DFT results

## GaAs, beryllium-oxygen pair (Be_{Ga}–O_{As}), charge -1, spin 1/2, about Cs symmetry, nucleus: As with 4 Ga at 2.46 Å, 6.21 Å from the atom with the most spin, mean of 2 alike
hybrid DFT (HSE06) results
remark: this charge is never the stable one; rough, as it's sensitive to the k-mesh; the sign means little, as η is near 1
⁷⁵As NQCC: -5.81 MHz
EFG asymmetry (Vxx − Vyy)/Vzz: 0.90